Calculated properties

When gold at the rhodium position (Au_{Rh}) (site 1 of 2) in RhNb in #51 (sublattice concentration 1/12) is calculated with DFT-LDA (remark: doubtful: it includes the strain energy of another functional's geometry), the substitution energy E_sub is 0.46 eV. When Y substituting for Ag in Ti2Ag in I4/mmm (1 in 9) is calculated with optPBE-vdW, the substitution energy E_sub is 1.15 eV. When titanium at the niobium position (Ti_{Nb}) in Mo3Nb in #123 (sublattice concentration 1/8) is calculated with r²SCAN, the substitution energy E_sub is -0.15 eV. When zirconium at the vanadium position (Zr_{V}) (12-fold site) in V5Se4 in #87 (sublattice concentration 1/15) is calculated with GGA-PBEsol, the substitution energy E_sub is 0.25 eV. We ran r²SCAN on molybdenum at the vanadium position (Mo_{V}) in ZnRhRuV in #216 (sublattice concentration 1/8) and found that its substitution energy E_sub is 1.40 eV. We ran SevenNet-l3i5 (machine-learned potential) on palladium at the nickel position (Pd_{Ni}) in Ni2Pt9Co in #123 (sublattice concentration 1/8) and found that its substitution energy E_sub is 0.21 eV. We ran AM05 on In substituting for Cd in NaTlCdTe2 in C2/m (1 in 6) (remark: doubtful: it includes the strain energy of another functional's geometry) and found that its substitution energy E_sub is 0.59 eV. We ran SevenNet-l3i5 (machine-learned potential) on lanthanum at the scandium position (La_{Sc}) in Zn4NiSc in #51 (sublattice concentration 1/4) and found that its substitution energy E_sub is 0.03 eV. When zinc at the copper position (Zn_{Cu}) in CuPt6Hf in #123 (sublattice concentration 1/4) is calculated with MACE-MPA-0 (machine-learned potential), the substitution energy E_sub is -1.03 eV. We ran rev-vdW-DF2 on lanthanum at the titanium position (La_{Ti}) in 1T-titanium(IV) sulfide (sublattice concentration 1/9) and found that its substitution energy E_sub is 0.95 eV. When Ge substituting for Si in hexagonal WSi2 in P6222 (1 in 18) is calculated with PET-MAD-S 1.6 (machine-learned potential), the substitution energy E_sub is 0.78 eV. When antimony at the bismuth position (Sb_{Bi}) (site 2 of 2) in barium bismuth oxide (BaBiO3) in #2 (sublattice concentration 1/6) is calculated with HSE, the substitution energy E_sub is -2.48 eV. We ran GGA-PBEsol on chlorine at the sulfur position (Cl_{S}) (site 5 of 6) in Zn7S6Te in #1 (sublattice concentration 1/12) (remark: doubtful: it relaxed to a cell whose proportions differ from the given one's by over 8%) and found that its substitution energy E_sub is 1.64 eV. We ran optB88-vdW on Si substituting for Ga (site 2 of 3) in Ca2PtPd3Ga4 in C222 (1 in 12) (remark: doubtful: it includes the strain energy of another functional's geometry) and found that its substitution energy E_sub is 0.29 eV. When lanthanum at the barium position (La_{Ba}) in PbBa2B6O12 in #148 (sublattice concentration 1/4) is calculated with r²SCAN, the substitution energy E_sub is 0.71 eV. When calcium at the barium position (Ca_{Ba}) (site 3 of 3) in Ta2Ba4O9 in #176 (sublattice concentration 1/8) is calculated with r²SCAN, the substitution energy E_sub is -0.17 eV. When manganese at the molybdenum position (Mn_{Mo}) in Fe4MoTa in #216 (sublattice concentration 1/4) is calculated with mBEEF (remark: doubtful: it includes the strain energy of another functional's geometry), the substitution energy E_sub is -0.71 eV. When bismuth at the selenium position (Bi_{Se}) (site 3 of 4) in Cd5MgSe4Te2 in #156 (sublattice concentration 1/12) is calculated with GGA-PBEsol, the substitution energy E_sub is 2.42 eV. We ran r²SCAN on arsenic at the phosphorus position (As_{P}) (3-fold site) in BaP3 in #12 (sublattice concentration 1/24) and found that its substitution energy E_sub is 0.27 eV. When cobalt at the iridium position (Co_{Ir}) in IrTi2Si2 in #127 (sublattice concentration 1/8) is calculated with BLYP (remark: doubtful: it includes the strain energy of another functional's geometry), the substitution energy E_sub is 0.84 eV. When fluorine at the oxygen position (F_{O}) (4-fold site) in yttrium zirconate (Y2Zr2O7) in #12 (sublattice concentration 1/21) is calculated with r²SCAN, the substitution energy E_sub is 1.76 eV. We ran r2SCAN+rVV10 on cadmium at the manganese position (Cd_{Mn}) in Ni3Mn in #194 (sublattice concentration 1/6) and found that its substitution energy E_sub is 1.51 eV. When Ge substituting for Sn (site 1 of 2) in MoReSn2S8 in P1 (1 in 6) is calculated with r²SCAN (remark: doubtful: it includes the strain energy of another functional's geometry), the substitution energy E_sub is 0.48 eV. We ran MACE-MPA-0 (machine-learned potential) on mercury at the zinc position (Hg_{Zn}) in Zn3LaMg2 in #191 (sublattice concentration 1/18) and found that its substitution energy E_sub is -0.11 eV. We ran HSE on copper at the cobalt position (Cu_{Co}) in PtCoY2C in #123 (sublattice concentration 1/6) (remark: doubtful: it includes the strain energy of another functional's geometry) and found that its substitution energy E_sub is 0.28 eV. When iridium at the germanium position (Ir_{Ge}) in phenacite-type germanium(IV) nitride (sublattice concentration 1/18) is calculated with r2SCAN+rVV10 (remark: doubtful: it includes the strain energy of another functional's geometry), the substitution energy E_sub is 4.62 eV. When palladium at the copper position (Pd_{Cu}) in L12 CuAu3 (sublattice concentration 1/8) is calculated with HSE, the substitution energy E_sub is -0.15 eV. We ran DFT-LDA on arsenic at the oxygen position (As_{O}) in lithia (Li2O) in #225 (sublattice concentration 1/16) (remark: doubtful: it includes the strain energy of another functional's geometry) and found that its substitution energy E_sub is 8.43 eV. When copper at the platinum position (Cu_{Pt}) (site 1 of 2) in Pt3Rh in #123 (biaxial ε∥ = +2.4% on (001), doping level 1/24) is calculated with HSE (remark: doubtful: it includes the strain energy of another functional's geometry), the substitution energy E_sub is -0.46 eV. When indium at the mercury position (In_{Hg}) in Zn2HgMgS4 in #121 (sublattice concentration 1/4) is calculated with PET-OMat-S (machine-learned potential), the substitution energy E_sub is -0.44 eV. When bismuth at the antimony position (Bi_{Sb}) in Al2AsSb in #166 (sublattice concentration 1/13) is calculated with MS1 (remark: doubtful: it includes the strain energy of another functional's geometry), the substitution energy E_sub is 0.27 eV. When W substituting for Nb in TaNbN in P-3m1 (1 in 8) is calculated with GGA-PBEsol, the substitution energy E_sub is 1.36 eV.